{"compound": "Y substituting for Hf paired with an O vacancy at the 180° domain wall on (100) in polar orthorhombic (Pca2₁) HfO2", "system": "no sign change of the tetragonal X2⁻ mode, polar layers in register, net charge +1, defect at fractional positions (0, 0, 0) and (0.25, -0.25, -0.25) of the nonpolar parent, O site with CN = 3, wall area 51 Å² per defect, wall migration by the shift-inside path (O stays in its cation tetrahedron)", "method": "LDA on r2SCAN+rVV10 geometries", "remark": "not checked against measurements; the wall slides freely from some places; the fixed cell favours places midway through a step; depends on the cell's width; uncorrected for its images' field, which can attract the wall", "overall activation energy for the domain wall to cross the defect, easier direction [eV]": 0.790, "overall DW propagation barrier across the defect site (harder direction) [eV]": 1.029}
{"compound": "O-site N at the (011) head-to-tail 90° domain boundary in ferroelectric Pca21 Hf0.5Zr0.5O2", "system": "a twin that exchanges b and c, by the operation (a,c,b), cations ordered in planes that alternate along a, charge -1, defect at (0.25, 0.75, 0.75) of the non-polar parent's cell, 3-fold O site, one defect per 75 Å² of wall, wall moving with oxygen staying in its cation tetrahedron", "method": "HSE06 on r2SCAN+rVV10 geometries", "remark": "not checked against measurements; the periodic cell distorts the wall's potential step; the wall slides freely from some places; uncorrected for its images' field, which can attract the wall", "overall activation energy for the domain wall to cross the defect, easier direction [eV]": 0.171, "overall DW propagation barrier across the defect site (harder direction) [eV]": 0.201}
{"compound": "Hf-site Si at the (011) head-to-tail 90° domain boundary in ferroelectric Pca21 HfO2", "system": "b/c-exchange twin generated by (a,c,b), defect carrying charge 0 at (0.5, 0.5, 0) in the high-symmetry nonpolar cell, 1 per 74 Å² of twin wall, each O ion keeps its cation tetrahedron as the wall shifts", "method": "r2SCAN+rVV10", "remark": "not checked against measurements; the wall slides freely from some places; only estimated from the clean wall's barrier", "overall activation energy for the domain wall to cross the defect, easier direction [eV]": 1.060, "overall DW propagation barrier across the defect site (harder direction) [eV]": 1.066}
{"compound": "Nb in place of Ti at the head-to-tail 90° domain wall on (101) in tetragonal PbTiO3", "system": "charge +1, defect at (0.5, 0.5, 0.5) of the non-polar parent's cell, one defect per 89 Å² of wall", "method": "r2SCAN+rVV10", "remark": "not checked against measurements; the periodic cell distorts the wall's potential step; uncorrected for its images' field, which can attract the wall; a lower bound", "overall activation energy for the domain wall to cross the defect, easier direction [eV]": 0.115, "overall DW propagation barrier across the defect site (harder direction) [eV]": 0.165}